Simulation summary

r²SCAN+rVV10 with HSE06 band edges gives Aea2 Si2CN4(100) on P42/mnm MgF2(100) a valence band step from the substrate to the film of 3.56 eV and a conduction band step from the substrate to the film of -0.301 eV.